With PBE, we obtain for a (11-20)-oriented HfSiC₂ surface (P3m1, No. 156) (slab thickness = 5.0 Å) a work function of 3.6 eV.